We ran r2SCAN on an In atom (with a share of the trapped electrons; neighbours O at 2.20, 2.21, 2.31, 2.34 and 2.39 Å; nearest metal Zn at 2.95 Å; 2.98 Å from the defect) at interstitial H (charge -1; as a hydroxyl; nearest metals Zn at 2.4 Å, Zn at 2.4 Å, Zn at 2.5 Å, Ga at 2.8 Å and In at 3.0 Å) in amorphous phase of In-Ga-Zn-O with 1:1:2 cation stoichiometry (remark: not checked against measurements; a learned potential made the glass; it may ionize in a larger cell; metals trap two of the electrons, and in HSE06 such forms are almost never as stable as charge +1; without the cell's charged background, about 0.2 eV higher per unit of positive charge; with the core hole its sign may differ) and found that its In 1s XPS binding energy shift (initial-state approximation) referenced to the mean of all In sites in the defect-free film is 0.41 eV and its initial-state ΔBE(In 1s) vs. the same atom without the defect is 0.08 eV. We ran r2SCAN on an In atom (bonded to 6 O; 3.91 Å from the defect) at an O vacancy holding one H (charge +1; as H on metal; the missing O was bonded to 3 In and 1 Ga; nearest metals Ga at 1.8 Å, In at 2.4 Å, In at 2.5 Å, In at 2.5 Å and Ga at 3.6 Å) in amorphous phase of In-Ga-Zn-O with 2:1:2 cation stoichiometry (remark: not checked against measurements; a learned potential made the glass; without the cell's charged background, about 0.2 eV higher per unit of positive charge; with the core hole its sign may differ) and found that its In 1s XPS binding energy shift (initial-state approximation) referenced to the mean of all In sites in the defect-free film is -0.53 eV and its initial-state ΔBE(In 1s) vs. the same atom without the defect is 0.02 eV. We ran r2SCAN on an In atom (bonded to 5 O; to 6 O without the defect; 3.95 Å from the defect) at interstitial H (charge -1; as H on metal; nearest metals Zn at 1.6 Å, Zn at 2.0 Å, Ga at 2.5 Å, In at 3.2 Å and In at 3.2 Å) in amorphous In-Ga-Zn oxide (In:Ga:Zn = 4:2:3) (remark: not checked against measurements; a learned potential made the glass; usually not the lowest form at this charge; without the cell's charged background, about 0.2 eV higher per unit of positive charge; with the core hole its sign may differ) and found that its In 1s XPS binding energy shift (initial-state approximation) referenced to the mean of all In sites in the defect-free film is -0.02 eV and its initial-state ΔBE(In 1s) vs. the same atom without the defect is -0.04 eV. When an In atom (bonded to 5 O; 2.50 Å from the defect) at interstitial H (charge -1; as a hydroxyl; nearest metals Zn at 2.3 Å, Zn at 2.3 Å, In at 2.5 Å, Zn at 2.6 Å and Zn at 2.6 Å) in amorphous In-Zn oxide (In:Zn = 1:5) is calculated with r2SCAN (remark: not checked against measurements; a learned potential made the glass; it may ionize in a larger cell; metals trap two of the electrons, and in HSE06 such forms are almost never as stable as charge +1; includes a lasting rearrangement of the glass; without the cell's charged background, about 0.2 eV higher per unit of positive charge; with the core hole its sign may differ), the In 1s XPS binding energy shift (initial-state approximation) referenced to the mean of all In sites in the defect-free film is 0.14 eV and the initial-state ΔBE(In 1s) vs. the same atom without the defect is 0.00 eV.